| crystal | system | theory | remark | result |
|---|---|---|---|---|
| the first transition state in the aqueous cleavage of the Ti-N bond of Ti(OH)3-NHTi(OH)3 (a cluster model of the oxidised surface of a nitride of Ti) by H3PO4 | 3 further explicit waters, etchant at 1 mol/L, a path on which the metal first binds the new group; at this point: Ti-O forms | B3LYP-D4/C-PCM | - | Ti-N distance (bond to the leaving group) 2.062 Å; magnitude of the imaginary frequency 89 cm-1; Ti-O distance (forming bond) 3.204 Å; angle between the forming bond and the bond to the leaving group 69 degrees |
| gaseous Ti(NMe2)3(NC4H8) | NC4H8: pyrrolidino | PBE0-D3(BJ) | - | Ti-N distance (centre to ligand) 1.902 Å; intrinsic atomic orbital charge on the central Ti 1.33 e; Bader charge on the central Ti 2.12 e |
| transition state in the aqueous cleavage of the Ti-N bond of Ti(NH2)3-NHTi(NH2)3 (a cluster model of a nitrogen-rich nitride of Ti) by OH⁻ | 3 further explicit waters, etchant at 1 mol/L, hydrolysis; at this point: Ti-N breaks | B3LYP-D4/C-PCM | - | Ti-N distance (bond to the leaving group) 2.924 Å; magnitude of the imaginary frequency 57 cm-1 |
| first transition state in the aqueous cleavage of the Ti-N bond of Ti(OH)3-NHTi(OH)3 (a cluster model of the oxidised surface of a nitride of Ti) by HF with H3O⁺ | 3 further explicit waters, etchant at 1 mol/L, its parts already together, a path on which the metal first binds the new group; at this point: Ti-F forms | B3LYP-D4/C-PCM | - | Ti-N distance (bond to the leaving group) 2.047 Å; magnitude of the imaginary frequency 123 cm-1; Ti-F distance (forming bond) 2.843 Å; angle between the forming bond and the bond to the leaving group 74 degrees |
| second intermediate in the aqueous cleavage of the Ti-N bond of Ti(OH)3-NHTi(OH)3 (a cluster model of the oxidised surface of a nitride of Ti) by H2SO4 | 3 further explicit waters, etchant at 1 mol/L, its parts already together, a path on which the metal first binds the new group; at this point: with the bond whole and a new group other than water on the metal | B3LYP-D4/C-PCM | - | Ti-N distance (bond to the leaving group) 2.118 Å |
| the transition state of the gas-phase silylation Ti(N(CH3)2)3Cp + Si2H6 → Ti(N(CH3)2)2(SiH3)Cp + SiH3N(CH3)2 | singlet path | ωB97X-D3(BJ) | - | Ti-N distance (breaking bond) 2.36 Å; Ti-N Mayer bond order (breaking bond) 0.34; Si-Si distance (breaking bond) 2.63 Å; Si-Si Mayer bond order (breaking bond) 0.52; Ti-Si distance (forming bond) 2.83 Å; Ti-Si Mayer bond order (forming bond) 0.55 |
| the gas-phase reaction Ti(N(CH3)2)4 + cyclo[NHSiH2NHSiH2] → Ti(cyclo[NSiH2NHSiH2])(N(CH3)2)3 + HN(CH3)2 | second reactant: a molecular model of a silazane ring of two Si; surface modeled: silicon nitride | ωB97X-D3(BJ) | - | Ti-N distance (new bond in the first product) 1.93 Å; Ti-N Mayer bond order (new bond in the first product) 0.90; Hirshfeld charge on the Ti in the first product 0.52 e; H-N distance (new bond in the second product) 1.01 Å; H-N Mayer bond order (new bond in the second product) 0.98 |
| first intermediate in the aqueous cleavage of the Ti-N bond of Ti(NH2)3-NHTi(NH2)3 (a cluster model of a nitrogen-rich nitride of Ti) by HF with H3O⁺ | 3 further explicit waters, etchant at 1 mol/L, its parts already together, a path on which the metal first binds the new group; at this point: with the bond whole and a new group other than water on the metal | B3LYP-D4/C-PCM | - | Ti-N distance (bond to the leaving group) 2.117 Å |
| first transition state in the aqueous cleavage of the Ti-N bond of Ti(OH)3-NHTi(OH)3 (a cluster model of the oxidised surface of a nitride of Ti) by H2O2 (keeping its O-O bond) | 3 further explicit waters, etchant at 1 mol/L, a path on which the metal first binds the new group; at this point: Ti-O forms | B3LYP-D4/C-PCM | - | Ti-N distance (bond to the leaving group) 2.108 Å; magnitude of the imaginary frequency 70 cm-1; Ti-O distance (forming bond) 2.950 Å; angle between the forming bond and the bond to the leaving group 100 degrees |
| the first transition state in the aqueous cleavage of the Ti-N bond of Ti(OOH)(OH)2-NHTi(OH)3 (a cluster model of titanium nitride in peroxide) by HCl | 3 further explicit waters, etchant at 1 mol/L, its parts already together, a path on which the metal first binds the new group; at this point: Ti-Cl forms | B3LYP-D4/C-PCM | - | Ti-N distance (bond to the leaving group) 2.087 Å; magnitude of the imaginary frequency 92 cm-1; Ti-Cl distance (forming bond) 3.206 Å; angle between the forming bond and the bond to the leaving group 77 degrees |
| the transition state of the gas-phase reaction Ti(N(CH3)2)4 + cyclo[CH2SiH2CH2SiH2] → Ti(CH2SiH2CH2SiH2N(CH3)2)(N(CH3)2)3 | singlet path; second reactant: a molecular model of a carbosilane ring of two Si; surface modeled: a low-k organosilicate | ωB97X-D3(BJ) | another of the model's groups binds in the highest saddle, which may lie too low | Ti-N distance (breaking bond) 2.18 Å; Ti-N Mayer bond order (breaking bond) 0.40; Si-C distance (breaking bond) 2.13 Å; Si-C Mayer bond order (breaking bond) 0.62; Ti-C distance (forming bond) 2.49 Å; Ti-C Mayer bond order (forming bond) 0.39 |
| product complex of the gas-phase ligand exchange Ti(N(CH3)2)4 + AlCl3 → Ti(N(CH3)2)3Cl + Al(N(CH3)2)Cl2 | spin multiplicity 1 | ωB97X-D3(BJ) | - | Ti-N distance (bond that the reaction breaks) 2.38 Å; Ti-N Mayer bond order (bond that the reaction breaks) 0.32; Al-Cl distance (bond that the reaction breaks) 3.93 Å; Al-Cl Mayer bond order (bond that the reaction breaks) 0.00; Ti-Cl distance (bond that the reaction forms) 2.27 Å; Ti-Cl Mayer bond order (bond that the reaction forms) 1.13 |
| the gas-phase protolysis TiBr4 + HN(CH3)2 → Ti(N(CH3)2)Br3 + HBr | - | ωB97X-D3(BJ) | - | Ti-N distance (new bond in the first product) 1.81 Å; Ti-N Mayer bond order (new bond in the first product) 1.26; Hirshfeld charge on the Ti in the first product 0.36 e; H-Br distance (new bond in the second product) 1.42 Å; H-Br Mayer bond order (new bond in the second product) 0.99 |
| gaseous Ti(NEtMe)⁻ | triplet, anion of: (ethylmethylamido)titanium | ωB97X-D3(BJ) | - | Ti-N distance 1.995 Å |
| second transition state in the aqueous cleavage of the Ti-N bond of Ti(OH)3-NHTi(OH)3 (a cluster model of the oxidised surface of a nitride of Ti) by acetic acid | 3 further explicit waters, etchant at 1 mol/L, a path on which the metal first binds the new group; at this point: Ti-N breaks | B3LYP-D4/C-PCM | - | Ti-N distance (bond to the leaving group) 3.301 Å; magnitude of the imaginary frequency 38 cm-1 |
| second transition state in the aqueous cleavage of the Ti-N bond of TiF3-NH2 (a cluster model of the oxidised surface of a nitride of Ti) by HF with H3O⁺ | 3 further explicit waters, etchant at 1 mol/L, its parts already together, a path on which the metal first binds the new group; at this point: Ti-N breaks and H transfer | B3LYP-D4/C-PCM | - | Ti-N distance (bond to the leaving group) 2.761 Å; magnitude of the imaginary frequency 168 cm-1 |
| the first transition state in the aqueous cleavage of the Ti-N bond of Ti(NH2)3-NHTi(NH2)3 (a cluster model of a nitrogen-rich nitride of Ti) by HF2⁻ | 3 further explicit waters, etchant at 1 mol/L, a path on which the metal first binds the new group; at this point: Ti-F forms | B3LYP-D4/C-PCM | - | Ti-N distance (bond to the leaving group) 2.145 Å; magnitude of the imaginary frequency 74 cm-1; Ti-F distance (forming bond) 2.927 Å; angle between the forming bond and the bond to the leaving group 94 degrees |
| second transition state in the aqueous cleavage of the Ti-N bond of Ti(OH)3-NHTi(OH)3 (a cluster model of the oxidised surface of a nitride of Ti) by two HF | 3 further explicit waters, etchant at 1 mol/L, its parts already together, a path on which the metal first binds the new group; at this point: Ti-F forms | B3LYP-D4/C-PCM | - | Ti-N distance (bond to the leaving group) 2.116 Å; magnitude of the imaginary frequency 87 cm-1; Ti-F distance (forming bond) 2.829 Å; angle between the forming bond and the bond to the leaving group 88 degrees |
| transition state of the gas-phase protolysis Ti(N(CH3)2)4 + NH3 → Ti(N(CH3)2)3(NH2) + HN(CH3)2 | on the singlet surface | ωB97X-D3(BJ) | - | Ti-N distance (breaking bond) 2.15 Å; Ti-N Mayer bond order (breaking bond) 0.58; H-N distance (breaking bond) 1.30 Å; H-N Mayer bond order (breaking bond) 0.48; Ti-N distance (forming bond) 2.21 Å; Ti-N Mayer bond order (forming bond) 0.63 |
| transition state in the aqueous cleavage of the Ti-N bond of Ti(NH2)3-NHTi(NH2)3 (a cluster model of a nitrogen-rich nitride of Ti) by HO2⁻ (keeping its O-O bond) | 3 further explicit waters, etchant at 1 mol/L, direct path with no adduct; at this point: Ti-O forms and Ti-N breaks | B3LYP-D4/C-PCM | - | Ti-N distance (bond to the leaving group) 2.826 Å; magnitude of the imaginary frequency 144 cm-1; Ti-O distance (forming bond) 1.980 Å; angle between the forming bond and the bond to the leaving group 69 degrees |
| the second intermediate in the aqueous cleavage of the Ti-N bond of Ti(OOH)(OH)2-NHTi(OH)3 (a cluster model of titanium nitride in peroxide) by H3PO4 | 3 further explicit waters, etchant at 1 mol/L, a path on which the metal first binds the new group; at this point: with the bond whole and a new group other than water on the metal | B3LYP-D4/C-PCM | - | Ti-N distance (bond to the leaving group) 2.104 Å |
| the first transition state in the aqueous cleavage of the Ti-N bond of Ti(OH)3-NHTi(OH)3 (a cluster model of the oxidised surface of a nitride of Ti) by oxalic acid | 3 further explicit waters, etchant at 1 mol/L, a path on which the metal first binds the new group; at this point: Ti-O forms and H transfer | B3LYP-D4/C-PCM | - | Ti-N distance (bond to the leaving group) 2.048 Å; magnitude of the imaginary frequency 62 cm-1; Ti-O distance (forming bond) 3.072 Å; angle between the forming bond and the bond to the leaving group 65 degrees |
| second transition state in the aqueous cleavage of the Ti-N bond of Ti(OOH)(OH)2-NHTi(OH)3 (a cluster model of titanium nitride in peroxide) by H2O2 (keeping its O-O bond) | 3 further explicit waters, etchant at 1 mol/L, a path on which the metal first binds the new group; at this point: Ti-N breaks | B3LYP-D4/C-PCM | - | Ti-N distance (bond to the leaving group) 3.036 Å; magnitude of the imaginary frequency 80 cm-1 |
| gaseous Ti(NEt2) | name: (diethylamido)titanium | ωB97X-D3(BJ) | a ground state's spin is unsure | Ti-N distance 1.939 Å |
| intermediate of the gas-phase ligand exchange Ti(N(CH3)2)2Cl2 + AlH3 → TiH(N(CH3)2)Cl2 + AlH2(N(CH3)2) | singlet, with both the reactant and the product bonds | ωB97X-D3(BJ) | - | Ti-N distance (bond that the reaction breaks) 2.07 Å; Ti-N Mayer bond order (bond that the reaction breaks) 0.63; Al-H distance (bond that the reaction breaks) 1.68 Å; Al-H Mayer bond order (bond that the reaction breaks) 0.53; Ti-H distance (bond that the reaction forms) 1.92 Å; Ti-H Mayer bond order (bond that the reaction forms) 0.42 |
| intermediate in the aqueous cleavage of the Ti-N bond of Ti(OH)3-NHTi(OH)3 (a cluster model of the oxidised surface of a nitride of Ti) by H3PO4 | 3 further explicit waters, etchant at 1 mol/L, a path on which the metal first binds the new group; at this point: with the bond whole and a new group other than water on the metal | B3LYP-D4/C-PCM | - | Ti-N distance (bond to the leaving group) 2.150 Å |
| transition state in the aqueous cleavage of the Ti-N bond of Ti(OH)3-NHTi(OH)3 (a cluster model of the oxidised surface of a nitride of Ti) by water | 3 further explicit waters, in pure water, hydrolysis; at this point: Ti-N breaks | B3LYP-D4/C-PCM | - | Ti-N distance (bond to the leaving group) 3.000 Å; magnitude of the imaginary frequency 100 cm-1 |
| first transition state in the aqueous cleavage of the Ti-N bond of Ti(OH)3-NH2 (a cluster model of the oxidised surface of a nitride of Ti) by H3PO4 | 3 further explicit waters, etchant at 1 mol/L, a path on which the metal first binds the new group; at this point: Ti-O forms | B3LYP-D4/C-PCM | - | Ti-N distance (bond to the leaving group) 2.155 Å; magnitude of the imaginary frequency 70 cm-1; Ti-O distance (forming bond) 3.192 Å; angle between the forming bond and the bond to the leaving group 62 degrees |
| gaseous Ti(NH2)2⁺ | doublet, cation of: diamidotitanium | ωB97X-D3(BJ) | - | Ti-N distance (center to ligand) 1.846 Å; N-Ti-N angle 120 degrees |
| gaseous Ti(NMe2)2⁺ | doublet, cation of: bis(dimethylamido)titanium | ωB97X-D3(BJ) | - | Ti-N distance (center to ligand) 1.837 Å; N-Ti-N angle 130 degrees |
| the first transition state in the aqueous cleavage of the Ti-N bond of Ti(OH)3-NHTi(OH)3 (a cluster model of the oxidised surface of a nitride of Ti) by HF2⁻ | 3 further explicit waters, etchant at 1 mol/L, a path on which the metal first binds the new group; at this point: Ti-F forms | B3LYP-D4/C-PCM | - | Ti-N distance (bond to the leaving group) 2.050 Å; magnitude of the imaginary frequency 90 cm-1; Ti-F distance (forming bond) 2.983 Å; angle between the forming bond and the bond to the leaving group 67 degrees |
| first transition state in the aqueous cleavage of the Ti-N bond of Ti(OH)3-NH2 (a cluster model of the oxidised surface of a nitride of Ti) by HF2⁻ | 3 further explicit waters, etchant at 1 mol/L, a path on which the metal first binds the new group; at this point: Ti-F forms | B3LYP-D4/C-PCM | - | Ti-N distance (bond to the leaving group) 2.200 Å; magnitude of the imaginary frequency 77 cm-1; Ti-F distance (forming bond) 2.960 Å; angle between the forming bond and the bond to the leaving group 74 degrees |